Simulation summary

| compound | symmetry | theory | formation energy [eV/atom] |
|---|---|---|---|
| LaAuZn | P-6m2 | HSE06 | -0.69 |
| BeZnTe2 | I-42d | PET-MAD-S 1.6+D3(BJ) (machine-learned potential) | -0.51 |
| VWIrPt | Pmmm | HSE06 | -0.48 |
| KMg2Cd2As3 | R-3m | r2SCAN | -0.60 |